DFT results

## free-standing (001) slab of polar orthorhombic (Pca21) ZrO2 with 6 cation layers, hafnium substituted for zirconium in the surface cation layer on the negative polar side, 1 per 53 Å² (1×2) cell, each cell with 2 OH⁻ added on the positive side and 2 H⁺ on the negative, polar axis along c
PBEsol on r2SCAN+rVV10 geometries results
remark: not checked against measurements; sensitive to the arrangement of H
change on doping in the vacuum-level step (polarization's positive face minus polarization's negative face): 0.00 eV

## a free-standing (111) film of 6 cation layers cut from polar orthorhombic (Pca21) HfO2, polar axis c, with 1 × (OH⁻ added on the positive face and H⁺ added on the negative face), doped with 2 Y for Hf and 1 O vacancy per 45 Å² cell, dopants in the outermost cation layer at the polarization's negative face
LDA on r2SCAN+rVV10 geometries results
remark: not checked against measurements; includes a lasting rearrangement of the host; sensitive to the arrangement of H
change on doping in the vacuum-level step (polarization's positive face minus polarization's negative face): 0.95 eV

## a free-standing (101) film of 6 cation layers cut from tetragonal (P42/nmc) HfO2, indexed on a 3.6 × 3.6 × 5.2 Å cell, with 2 H2O taken up on each face, doped with 1 La for Hf and 1 interstitial H per 45 Å² cell, dopants in the second cation layer at the face with the lower vacuum level before doping
LDA on r2SCAN+rVV10 geometries results
remark: not checked against measurements; the doped film is only metastable; sensitive to the arrangement of H
change on doping in the vacuum-level step (face with the higher vacuum level before doping minus face with the lower vacuum level before doping): 0.82 eV

## free-standing (001) slab of polar orthorhombic (Pca21) ZrO2 with 6 cation layers, c-axis polar slab, 1×2 periodicity, 2 × (OH⁻ on the positive, H⁺ on the negative face), 1 La_Zr plus 1 H_i per 53 Å² cell, dopants in the top cation layer of the P+ surface
r2SCAN on r2SCAN+rVV10 geometries results
remark: not checked against measurements; sensitive to the arrangement of H
change on doping in the vacuum-level step (polarization's positive face minus polarization's negative face): -0.29 eV